## CNH adsorbed on the Al/Rh-terminated RhAl(110) surface
rev-vdW-DF2 results
remark: this method missed its lab check
formation energy (against CH4(g), NH3(g) and H2(g)): 1.85 eV

## cleavage of the Nb-N bond by aqueous F⁻ in the NbO(OH)2-NHNbO(OH)2 cluster model of an oxidized Nb nitride surface, 3 further explicit waters, etchant at 1 mol/L, a path on which the metal first binds the new group
r²SCAN-D4/SMD//B3LYP-D4 results
remark: this method missed its lab check; the change with temperature is unreliable; the vibrations don't confirm a saddle; the metal has fewer neighbors than in many solids, so may react far more easily than its film; the metal may hold too few waters; ωB97M-V's barriers on metals are below measured ones; forms with a further bridge, which can be much lower, were left out
log10 of the Eyring rate per bond in s⁻¹ (80 °C, 1 mol/L of etchant): 6.1